Task: estimate the DFT (r2SCAN) result for Sr₃Ga₃N₅ (space group C2/c).
Answer: E_form -0.7 eV/atom